Calculated properties

crystal & symmetry & system & method & result \\
\hline
BiSbSeTe$_{2}$ & - & freestanding sheet, biaxial in-plane strain ε = -1% & PBE & mean distance to the nearest neighbour 2.990 Å; height between the outermost atoms 7.272 Å; shortest distance from Sb to its first shell of neighbours 2.940 Å; longest distance from Sb to its first shell of neighbours 3.139 Å \\
FeCo2NiB2 & Cm & +2.4% shear strain between [010] and [100] & PBEsol & mean distance to the nearest neighbour 2.091 Å; shortest distance from B to its first shell of neighbours 2.077 Å; longest distance from B to its first shell of neighbours 2.141 Å \\
Pb$_{2}$AlBiO$_{6}$ & P4/mmm & lattice fixed to that of Pb$_{2}$AlTaO$_{6}$ & LDA & mean distance to the nearest neighbour 2.041 Å; mean distance from the Bi site to its 6 nearest neighbours 1.988 Å \\
ordered In$_{0.625}$Al$_{0.375}$N & C2/m & ε$_{biax}$ = +1% in the (010) plane, all other strains zero & r2SCAN & mean distance to the nearest neighbour 2.178 Å; shortest distance from N to its first shell of neighbours 2.121 Å; longest distance from N to its first shell of neighbours 2.356 Å \\
YSnSbS$_{4}$ & - & freestanding sheet, lattice fixed to that of ScSnSbS$_{4}$ & r2SCAN & mean distance to the nearest neighbour 2.723 Å; height between the outermost atoms 9.958 Å; mean distance from the Y site to its 6 nearest neighbours 2.743 Å \\
SiTe$_{2}$ & P$\bar{3}$m1 & lattice fixed to that of VTe$_{2}$ & PBE+D3(BJ) & mean distance to the nearest neighbour 2.664 Å; mean distance from the Si site to its 6 nearest neighbours 2.664 Å \\
HfTaAlC & P$\bar{3}$m1 & lattice fixed to that of TiTaAlC & PBEsol & mean distance to the nearest neighbour 2.313 Å; mean distance from the Hf site to its 3 nearest neighbours 2.175 Å \\
ordered Sn$_{0.125}$Ge$_{0.625}$Si$_{0.25}$ & R3m & ε$_{biax}$ = +1.5% in the (0001) plane, all other strains zero & PBE & mean distance to the nearest neighbour 2.501 Å; shortest distance from Sn to its first shell of neighbours 2.608 Å; longest distance from Sn to its first shell of neighbours 2.633 Å \\
Ti$_{2}$HfCN$_{2}$ & Imm2 & uniaxial strain ∥ [100]: +1%, transverse dimensions constant & PBEsol & mean distance to the nearest neighbour 2.143 Å; shortest distance from Hf to its first shell of neighbours 2.168 Å; longest distance from Hf to its first shell of neighbours 2.229 Å \\
Sb3GaPAs3 & Pmm2 & on the lattice of In3GaPAs3 & PBEsol & mean distance to the nearest neighbour 2.540 Å; mean distance from the Sb site to its 4 nearest neighbours 2.737 Å \\
NaLiZrMoO$_{6}$ & R3 & lattice fixed to that of NaLiTiMoO$_{6}$ & PBEsol & mean distance to the nearest neighbour 1.952 Å; mean distance from the Zr site to its 3 nearest neighbours 1.976 Å \\
TiW$_{2}$NbO$_{8}$ & Pmmm & uniaxial strain ∥ [010]: +3%, transverse dimensions constant & r2SCAN & mean distance to the nearest neighbour 2.006 Å; shortest distance from W to its first shell of neighbours 1.968 Å; longest distance from W to its first shell of neighbours 2.056 Å \\
ordered InGa$_{0.5}$Al$_{0.5}$O$_{3}$ & R3 & applied [1$\bar{1}$00]–[0001] shear of +0.75% & PBE & mean distance to the nearest neighbour 1.974 Å; shortest distance from O to its first shell of neighbours 1.902 Å; longest distance from O to its first shell of neighbours 2.296 Å \\
ordered Sn$_{0.75}$Si$_{0.25}$Se$_{2}$ & P$\bar{3}$m1 & ε$_{biax}$ = -2.25% in the (0001) plane, all other strains zero & PBE+D3(BJ) & mean distance to the nearest neighbour 2.640 Å; shortest distance from Se to its first shell of neighbours 2.528 Å; longest distance from Se to its first shell of neighbours 2.678 Å \\
IrPtAgAl & P4mm & lattice fixed to that of CoPtAgAl & PBE & mean distance to the nearest neighbour 2.609 Å; mean distance from the Ir site to its 12 nearest neighbours 2.713 Å \\
ordered Ge$_{1.5}$Si$_{1.5}$N$_{4}$ & R$\bar{3}$m & uniaxial strain ∥ [1$\bar{1}$00]: +3.6%, transverse dimensions constant & PBEsol & mean distance to the nearest neighbour 1.859 Å; shortest distance from N to its first shell of neighbours 1.783 Å; longest distance from N to its first shell of neighbours 2.023 Å \\
MgBa$_{6}$Sc & P$\bar{6}$m2 & lattice fixed to that of NaBa$_{6}$Sc & PBE & mean distance to the nearest neighbour 4.102 Å; mean distance from the Mg site to its 12 nearest neighbours 4.196 Å \\
monoclinic Re$_4$S$_5$Se$_3$ & Pm, #6 & (001) plane strained biaxially by -4.5%, remaining dimensions unchanged & PBE+D3(BJ) & mean distance to the nearest neighbour 2.406 Å; shortest distance from Re to its first shell of neighbours 2.359 Å; longest distance from Re to its first shell of neighbours 2.915 Å \\
CoAuGa$_{3}$ & P3m1 & lattice fixed to that of CoAuAl$_{3}$ & LDA & mean distance to the nearest neighbour 2.433 Å; mean distance from the Ga site to its first shell of neighbours 2.625 Å \\
CuFeSe$_{2}$ & P$\bar{4}$2m & ε$_{biax}$ = +3% in the (001) plane, all other strains zero & PBEsol & mean distance to the nearest neighbour 2.389 Å; shortest distance from Cu to its first shell of neighbours 2.428 Å; longest distance from Cu to its first shell of neighbours 2.753 Å \\
SnPtSe$_{4}$ & - & freestanding sheet, biaxial in-plane strain ε = +1.5% & PBE & mean distance to the nearest neighbour 2.582 Å; height between the outermost atoms 2.971 Å; shortest distance from Se to its first shell of neighbours 2.546 Å; longest distance from Se to its first shell of neighbours 2.753 Å \\
rutile MgF$_{2}$ & - & uniaxial strain ∥ [110]: +1.6%, transverse dimensions constant & PBE & mean distance to the nearest neighbour 2.019 Å; shortest distance from Mg to its first shell of neighbours 2.012 Å; longest distance from Mg to its first shell of neighbours 2.044 Å \\
ordered CsCl$_{0.5}$Br$_{0.5}$ & P4/mmm & ε$_{biax}$ = +3% in the (001) plane, all other strains zero & PBEsol & mean distance to the nearest neighbour 3.672 Å; shortest distance from Cl to its first shell of neighbours 3.672 Å; longest distance from Cl to its first shell of neighbours 3.672 Å \\
HfC & Fm-3m & on the lattice of NbC & PBE & mean distance to the nearest neighbour 2.239 Å; mean distance from the Hf site to its 6 nearest neighbours 2.239 Å \\
ScGaO$_{3}$ & C2/m & lattice fixed to that of LuGaO$_{3}$ & PBE & mean distance to the nearest neighbour 2.000 Å; mean distance from the Sc site to its 6 nearest neighbours 2.191 Å \\
ordered LiGaS$_{0.25}$Se$_{1.75}$ & P3m1 & lattice fixed to that of In$_{4}$Ga$_{4}$SSe$_{7}$ & r2SCAN+D3(BJ) & mean distance to the nearest neighbour 2.492 Å; mean distance from the Li site to its 4 nearest neighbours 2.480 Å \\
trigonal Se & P3221 & -2.25% uniaxial strain along [11-20], other dimensions held & PBE+D3(BJ) & mean distance to the nearest neighbour 2.446 Å; shortest distance from Se to its first shell of neighbours 2.444 Å; longest distance from Se to its first shell of neighbours 2.451 Å \\
MgO & R-3m & +1.5% biaxial strain in the (0001) plane, other dimensions held & PBEsol & mean distance to the nearest neighbour 2.126 Å; shortest distance from O to its first shell of neighbours 2.118 Å; longest distance from O to its first shell of neighbours 2.170 Å \\
Ga$_{3}$As$_{2}$Sb & I$\bar{4}$m2 & lattice fixed to that of In$_{3}$As$_{2}$Sb & r2SCAN & mean distance to the nearest neighbour 2.693 Å; mean distance from the Ga site to its 4 nearest neighbours 2.713 Å \\
alpha-Si$_{3}$N$_{4}$ & P31c & applied [1$\bar{1}$00]–[0001] shear of +4.5% & PBE & mean distance to the nearest neighbour 1.738 Å; shortest distance from Si to its first shell of neighbours 1.722 Å; longest distance from Si to its first shell of neighbours 1.772 Å \\
In2Sb2SeS2Te3 & - & sheet, on the lattice of Bi2Sb2SeS2Te3 & PBE & mean distance to the nearest neighbour 2.802 Å; height between the outermost atoms 7.106 Å; mean distance from the In site to its 6 nearest neighbours 2.943 Å \\
dolomite CaMgC$_{2}$O$_{6}$ & R$\bar{3}$ & ε$_{biax}$ = -3.6% in the (0001) plane, all other strains zero & PBEsol & mean distance to the nearest neighbour 1.459 Å; shortest distance from Ca to its first shell of neighbours 2.291 Å; longest distance from Ca to its first shell of neighbours 2.291 Å \\